Simulation summary

Within Meep, on r2SCAN with the gap of HSE06, CaTiO3 in R-3, no. 148 is found to have an efficiency η of a metalens zone (λ = 532 nm) of 30.3 %.

Within Meep, on r2SCAN with the gap of HSE06, Li4TeO5 in P-1, no. 2 is found to have an efficiency η of a metalens zone (λ = 532 nm) of 16.7 %.

Within Meep, on r2SCAN with the gap of HSE06, Ba3In2O6 in I4/mmm, no. 139 is found to have an efficiency η of a metalens zone (λ = 532 nm) of 31 %.

β-GeS2 in P2_1/c, no. 14 was studied in Meep, on r2SCAN+rVV10 with the gap of HSE06, where its efficiency η of a metalens zone (λ = 532 nm) equals 48 %.

Mg2Si in Fm-3m, no. 225 was studied in Meep, on r2SCAN+rVV10 with the gap of HSE06, where its efficiency η of a metalens zone (λ = 532 nm) equals 46.6 %.

SrTeO4 in Pbcn was studied in Meep, on r2SCAN+rVV10 with the gap of HSE06, where its efficiency η of a metalens zone (λ = 532 nm) equals 16.5 %.

tetragonal Zn2TiO4 was studied in Meep, on r2SCAN with the gap of HSE06, where its efficiency η of a metalens zone (λ = 532 nm) equals 35.6 %.

Ba2TiO4 in P2_1/c, no. 14 was studied in Meep, on r2SCAN+rVV10 with the gap of HSE06, where its efficiency η of a metalens zone (λ = 532 nm) equals 23 %.

Within Meep, on r2SCAN with the gap of HSE06, LiBaBO3 in P2_1/c, no. 14 is found to have an efficiency η of a metalens zone (λ = 532 nm) of 14.1 %.

Within Meep, on r2SCAN with the gap of HSE06, MgZn7O8 in P3m1, no. 156 is found to have an efficiency η of a metalens zone (λ = 532 nm) of 25 %.

Within Meep, on r2SCAN+rVV10 with the gap of HSE06, double perovskite LiBa2ReO6 in Fm-3m, no. 225 is found to have an efficiency η of a metalens zone (λ = 532 nm) of 49 %.